Calculated properties

compound & symmetry & case & functional & electron affinity [eV] \\
\hline
GaCl3 & - & sheet & MGGAC & 3.6 \\
MgCd2Se3(010) slab & Imm2 & film thickness 6.4 Å & PBEsol & 4.1 \\